{"formula": "SrAu2Zn2", "sg": "I4/mmm", "case": "(100) face, 8.4 Å slab", "xc": "r2SCAN+D3(BJ)", "WF [eV]": 3.67}